First-principles data

TaMo2 in P-3m1, neutral B interstitial, 36-atom cell by r2SCAN+SOC => density of states within about 0.4 eV of the Fermi level 0.507 states/eV per atom
TiPtSe3Te in P3m1, neutral Se vacancy (site 1 of 3), 24-atom cell by r2SCAN+rVV10 (remark: doubtful: the average over energy may be far from the value at the Fermi level itself, and can even change the other way) => density of states within about 0.4 eV of the Fermi level 0.479 states/eV per atom
β′-Mg9Si5 by optPBE-vdW => density of states within about 0.4 eV of the Fermi level 0.103 states/eV per atom
MgTaPd6 in P4/mmm, no. 123, neutral missing Pd atom (next to 4 Mg and 8 Pd), calculated in a cell of 32 atoms by r2SCAN meta-GGA => density of states within about 0.4 eV of the Fermi level 0.417 states/eV per atom
Lu4Co2Sn5 in C2/m, no. 12 by HSEsol => density of states within about 0.4 eV of the Fermi level 0.393 states/eV per atom
TiTa5Al2C4 in P-3m1, Zr substituting for Ta (site 2 of 3), 1 in 20 by DFT (PBEsol) => density of states within about 0.4 eV of the Fermi level 0.271 states/eV per atom
Zr4NbC5 in I4/mmm, no. 139 by HSE06 hybrid DFT => density of states within about 0.4 eV of the Fermi level 0.167 states/eV per atom, shear modulus (Hill average) 200.1 GPa, Young's modulus (Hill average) 475.6 GPa, elastic constant C11 513.4 GPa, elastic constant C12 135.9 GPa, elastic constant C13 110.5 GPa
AuCuIn2Sn4 in P3m1, no. 156, neutral antisite In on the Au sublattice, calculated in a cell of 32 atoms by SG4 (remark: doubtful: the cell, or its vacuum, may be too small for this result) => density of states within about 0.4 eV of the Fermi level 0.433 states/eV per atom